DFT results

When the zirconium tin selenide ZrSn3Se8 (R-3m, No. 166) is calculated with DFT (LDA), the volume per atom is 25 Å^3/atom. When InAl3Sb4 (P3m1) (+3% biaxial strain in the (11-20) plane) is calculated with DFT-PBEsol, the volume per atom is 32 Å^3/atom.